With DFT (r2SCAN), we obtain for triclinic NiPt (P1) a computed band gap with spin-orbit coupling of 0.00 eV. Experiment gives Pt0.5Ni0.5 (alloy, disordered fcc, Fm-3m) a band gap of 0 eV (a metal, no gap). Calculations on cubic HfIrCu$_{4}$ (F$\bar{4}$3m) with DFT (r2SCAN) yield an interband ε2 (3 eV) of 19 and an interband ε2 (5 eV) of 8.4. Calculations on tetragonal Zr$_{8}$Ni$_{3}$Ag (P4/mmm) with DFT (r2SCAN) yield a nearest neighbours (Zr–Ni) of 2.78 Å and a nearest neighbours (Zr–Ag) of 3.03 Å. With r2SCAN+rVV10, we obtain for orthorhombic RaUS$_{3}$ (Pnma) an energy above hull of 0.0 meV/atom, a cohesive energy of 5.46 eV/atom, a density of 6.43 g/cm³ and a formation energy with spin-orbit coupling of -2.081 eV/atom. Calculations on orthorhombic MoNi$_{6}$Pt (Fmmm) with DFT (r2SCAN) yield an elastic constant (C44) of 139 GPa, an elastic constant (C55) of 56.0 GPa and an elastic constant (C66) of 146 GPa. Calculations on orthorhombic HoTe$_{3}$ (holmium tritelluride) (Cmcm) with r2SCAN+rVV10 yield an electrons per atom (filled shells, Ho 5d) of 2.0, an electrons per atom (filled shells, Te 5s) of 1.8, a band centre from the Fermi level (filled shells, Te 5s) of -11.21 eV, an electrons per atom (filled shells, Te 5p) of 4.2 and a band centre from the Fermi level (filled shells, Te 5p) of -2.85 eV. Calculations on cubic SrPd$_{4}$Sn$_{12}$ (Im$\bar{3}$) with DFT (r2SCAN) yield a field gradient's asymmetry (Sn) of 0.57. Calculations on triclinic AgCuNp$_{2}$O$_{8}$ (P$\bar{1}$) with DFT (r2SCAN) yield a distance to the next valence band of its spin of 0.03 eV. Calculations on TbTmH2Br4 (P-6m2) with r2SCAN+rVV10 yield an energy of formation of -1.76 eV per atom. With DFT (r2SCAN), we obtain for orthorhombic ScHfSn$_{4}$ (Amm2) a permittivity at 633 nm (ε1) of 1.2 and a permittivity at 633 nm (ε2) of 27. With r2SCAN+rVV10, we obtain for monoclinic Rb$_{8}$O$_{3}$Cl$_{2}$ (C2/m) a distance to the next valence band of 0.00 eV. Calculations on monoclinic Sr$_{2}$Ga$_{2}$Al (C2/m) with DFT (r2SCAN) (remark: metallic, and in good metals electrons carry most of the heat) yield a bulk over shear modulus of 1.43, a longitudinal sound speed of 4.33 km/s, a transverse sound speed of 2.61 km/s, a mean sound speed of 2.88 km/s, a Debye temperature of 281 K and a minimum lattice thermal conductivity of 0.57 W/(m K). With DFT (r2SCAN), we obtain for hexagonal BaRh$_{3}$Zn$_{2}$ (P6/mmm) an interband ε2 (0.5 eV) of 85, an interband ε2 (0.75 eV) of 64, an interband ε2 (1 eV) of 42, an interband ε2 (1.25 eV) of 42, an interband ε2 (1.5 eV) of 27 and an interband ε2 (2 eV) of 15. Calculations on CsAs (P-62m) with r2SCAN+rVV10 yield a nearest neighbours (As–As) of 2.45 Å and a nearest neighbours (Cs–As) of 3.51 Å. With DFT (r2SCAN), we obtain for monoclinic Y$_{3}$Pd$_{4}$Sn (Pm) a width of hyperbolic range of 0.00 eV and a mean interband ε2 from 800 to 2500 nm of 38. Calculations on monoclinic Cs$_{4}$Pa$_{3}$Ge$_{4}$O$_{17}$ (C2/m) with hybrid DFT (HSE06) yield a computed least direct gap of 0.18 eV. Calculations on Mn2OF3 (Amm2) with r2SCAN+U yield a nearest neighbours (Mn–O) of 1.89 Å and a nearest neighbours (Mn–F) of 2.04 Å. Calculations on Ti3Ir2Sn3 (P-62m) with DFT (r2SCAN) yield an interband ε2 (3 eV) of 21 and an interband ε2 (5 eV) of 10. Calculations on orthorhombic CoNiGa$_{2}$ (Cmcm) with DFT (r2SCAN) yield an interband ε2 (0.5 eV) of 13, an interband ε2 (0.75 eV) of 13, an interband ε2 (1 eV) of 14, an interband ε2 (1.25 eV) of 14, an interband ε2 (1.5 eV) of 12 and an interband ε2 (2 eV) of 10. With DFT (r2SCAN), we obtain for orthorhombic PbBiCu$_{4}$FeS$_{6}$ (Pmc2$_{1}$) a distance to the next valence band of its spin of 0.01 eV. Calculations on triclinic AcMn$_{2}$SnO$_{6}$ (P1) with r2SCAN+U yield a computed band gap of 1.44 eV. Calculations on orthorhombic NiCu$_{3}$Ga (Cmcm) with DFT (r2SCAN) yield a field gradient Vzz (Ni) of -3.50 ×10²¹ V/m², a field gradient's asymmetry (Ni) of 0.75, a quadrupole coupling size (Ni) of 13.7 MHz, a highest NQR line (Ni) of 7.47 MHz, a field gradient Vzz (Ga) of -1.26 ×10²¹ V/m² and a field gradient's asymmetry (Ga) of 0.49. With r2SCAN+rVV10, we obtain for triclinic C$_{6}$H$_{4}$Cl$_{4}$GaNSTe (P$\bar{1}$) a hole mass (at 7° from [011]) of 1.2 m_e and a hole mass (at 7° from the normal to the bc plane) of 1.4 m_e. With DFT (r2SCAN), we obtain for rhombohedral Ca$_{4}$Pd$_{2}$Pt (R$\bar{3}$m) a mean Bader basin volume (Ca) of 15.1 Å³, a mean Bader basin volume (Pd) of 39.6 Å³ and a mean Bader basin volume (Pt) of 31.7 Å³.